Simulation summary

We ran DFT (r2SCAN) on a Zn atom (neighbours O at 1.90, 1.97 and 2.10 Å; H at 1.62 Å; nearest metal Zn at 2.83 Å; 1.62 Å from the defect) at an O vacancy holding two H (charge 0; as two H on metals; the missing O was bonded to 3 Zn; nearest metals Zn at 1.6 Å, Zn at 2.1 Å, Zn at 2.3 Å, Zn at 3.1 Å and In at 3.7 Å) in a-InGaZnO₄ cooled at a rate of 270 × 10¹² K/s (remark: such values missed their lab check; a learned potential made the glass) and found that its quadrupole coupling C_Q of ⁶⁷Zn is 19.8 MHz and its field-gradient asymmetry η is 0.24.